DFT results

crystal	system	method	remark	activation energy of non-dissociative desorption at 400 °C (Arrhenius) [eV]	log10 A (s⁻¹), molecular desorption, 400 °C	log10[k_des,mol (s⁻¹)] at 250 °C	log10[k_des,mol (s⁻¹)] at 400 °C	log10[k_des,mol (s⁻¹)] at 550 °C
bare W(110) surface	WF6 adsorbed on a full inhibitor layer of bis(dimethylamino)dimethylsilane (bound by SiMe2(NMe2)2 → SiC4H12N* + C2H6N*; 1.3 per nm²), less one molecule per cell,, lateral cell area: 1.48 nm²	transition-state theory on r2SCAN+rVV10	not checked against measurements; with estimated vibrations	2.89	17.7	-10.2	-4.0	0.0